Simulation summary

chromium oxide (CrO3) (space group Ama2) | r2SCAN+rVV10 | shear modulus μ 10 GPa | Young's modulus (Y) 26 GPa
lanthanum actinium aluminum nitride (La2Ac2AlN3) (space group I4mm) | DFT (r2SCAN) | shear modulus μ 49 GPa | Young's modulus (Y) 122 GPa